Computed values

Formula, Symmetry, Functional, Result
CsU2O4F5, Cmcm, r2SCAN, U–O nearest-neighbor distance 1.77 angstrom; U–F nearest-neighbor distance 2.28 angstrom; Cs–F nearest-neighbor distance 3.17 angstrom
orthorhombic MgMnVO₄, "C222₁, No. 20", r2SCAN+U, V–O nearest-neighbor distance 1.84 angstrom; Mn–O nearest-neighbor distance 2.01 angstrom; Mg–O nearest-neighbor distance 2.04 angstrom
triclinic LuSc₃(BO₃)₄, "P1̄, No. 2", r2SCAN, B–O nearest-neighbor distance 1.37 angstrom; Sc–O nearest-neighbor distance 2.09 angstrom; Lu–O nearest-neighbor distance 2.22 angstrom
BaNiZrS3, Cmcm, r2SCAN, Ni–S nearest-neighbor distance 2.26 angstrom; Zr–S nearest-neighbor distance 2.56 angstrom; Ba–S nearest-neighbor distance 3.08 angstrom
SrAu2GaSn, I-4m2, r2SCAN, Au–Ga nearest-neighbor distance 2.72 angstrom; Au–Sn nearest-neighbor distance 2.72 angstrom; Sr–Au nearest-neighbor distance 3.45 angstrom
trigonal Ca₄V₂O₉, "P3̄c1, No. 165", r2SCAN, V–O nearest-neighbor distance 1.78 angstrom; Ca–O nearest-neighbor distance 2.21 angstrom
Bi2O3, P-3m1, r2SCAN, Bi–O nearest-neighbor distance 2.29 angstrom
trigonal CaMnSbO₆, "P3̄1c, No. 163", r2SCAN+U, Mn–O nearest-neighbor distance 1.89 angstrom; Sb–O nearest-neighbor distance 1.98 angstrom; Ca–O nearest-neighbor distance 2.36 angstrom
cubic Ba₂CrTaO₆, "Fm3̄m, No. 225", r2SCAN+U, Ta–O nearest-neighbor distance 2.00 angstrom; Cr–O nearest-neighbor distance 2.03 angstrom; Ba–O nearest-neighbor distance 2.85 angstrom
rhombohedral YMgAg₄Al₂, "R3̄m, No. 166", r2SCAN, Mg–Ag nearest-neighbor distance 2.65 angstrom; Ag–Al nearest-neighbor distance 2.70 angstrom; Y–Ag nearest-neighbor distance 3.03 angstrom
monoclinic CuMg₄Al₉Si₉O₃₆, "P2, No. 3", r2SCAN, Si–O nearest-neighbor distance 1.57 angstrom; Al–O nearest-neighbor distance 1.72 angstrom; Mg–O nearest-neighbor distance 1.99 angstrom; Cu–O nearest-neighbor distance 2.13 angstrom
trigonal TbDyAg₂O₄, "P3̄m1, No. 164", r2SCAN, Ag–O nearest-neighbor distance 2.06 angstrom; Dy–O nearest-neighbor distance 2.28 angstrom; Tb–O nearest-neighbor distance 2.29 angstrom